Simulation summary

Task: estimate the r2SCAN result for an In atom (with a share of the trapped electrons; neighbours O at 2.12, 2.20 and 2.20 Å; nearest metal In at 2.88 Å; 5.23 Å from the defect) at interstitial H (charge -1; as a hydroxyl; nearest metals In at 2.5 Å, Ga at 2.5 Å, Ga at 2.6 Å, Zn at 2.6 Å and In at 3.1 Å) in InGaZnO₄ in a low-density amorphous state at 5.53 g/cm³ (remark: a learned potential made the glass; metals trap two of the electrons, and in HSE06 such forms are almost never as stable as charge +1; includes a lasting rearrangement of the glass).
Answer: excess s-electron population in the atomic sphere over that of the same atom in the absence of the defect 0.21